With HSE06 ΔSCF on r2SCAN+rVV10 geometries, we obtain for a C atom (bonded to 2 H, C and Al; C-C 1.53 Å, C-Al 1.96 Å) of intact adsorbed AlEt3 on clean amorphous InGaZnO$_4$ (adsorbate coverage of 0.86 per nm²) (remark: its lab check passed, but had no case like this; one small patch, and a learned potential made the glass; at best metastable, as a reacted form is lower) a core-level C 1s binding energy (from the vacuum level of the adsorbate-free surface, calibrated to one measured line) of 289.23 eV.